Simulation summary

MoTe2, nanosheet by LDA → work function Φ 4.67 eV
TaNb5O15 (P1) by LAK → calculated Eg 3.17 eV
SiGeO4 (Cmmm) by rigid-ion Morse (force field) → bulk modulus B 295 GPa
PtSeTe (P3m1), (11-20) surface, 5.9 Å film by rev-vdW-DF2 → work function Φ 5.19 eV
full-Heusler TiFe2Sn, neutral Sn antisite on the Ti site, 32-atom cell by rSCAN → electronic density of states near the Fermi level (within about 0.4 eV) 0.330 states/eV per atom
Ga4AlAs5 (R3m), neutral As vacancy (site 2 of 5), 30-atom cell by PBEsol → calculated E_gap (HOMO-LUMO) 0.000 eV
PdNi (R-3m), neutral Ni-on-Pd antisite, 32-atom cell by PBE → average outward breathing displacement of the defect's nearest neighbours -0.044 Å, maximum atomic displacement in the host lattice 0.055 Å
InGa4Sb5 (R3m), (11-20) surface, 4.5 Å film by PBE → mean nearest-neighbor separation 2.668 Å, extent of the slab's atomic coordinates along the surface normal 3.164 Å, shortest interatomic distance 2.645 Å
SnGeSi4 (Imm2), (010) surface, 6.0 Å film, hydrogen-capped by LDA (remark: doubtful: it includes the strain energy of another functional's geometry) → surface formation energy with respect to the bulk and H2 molecules 0.040 J/m^2
SnGe2SeTe2 (Cm), Bi replacing Te (site 1 of 2), 1 in 8 by PET-OMat-S (machine-learned potential) → substitutional energy 0.96 eV
AlInGa4P3As3 (P1) by GFN1-xTB (tight binding) → bulk modulus B 66 GPa
Ti3GeN4O2 (P1) by PBEsol (remark: doubtful) → electron band mass 2.32 m_e
Ru2Co3Rh (P3m1) by PBEsol → ΔEf 0.16 eV per atom
InGaScAlO6 (R3) by PBEsol → directionally averaged hole effective mass (harmonic mean) 1.624 m_e, alloy formation enthalpy from the R3 parent compounds InGaAl2O6 and InGaSc2O6 -1.020 meV/atom
Al2TeSe (R3m), sheet, 3 layers by HSE03 (remark: doubtful) → CBM depth below vacuum 3.52 eV
TaNbMo2P4 (Amm2), W replacing Mo (site 1 of 2), 1 in 6 by MACE-MPA-0 (machine-learned potential) → substitutional energy 0.42 eV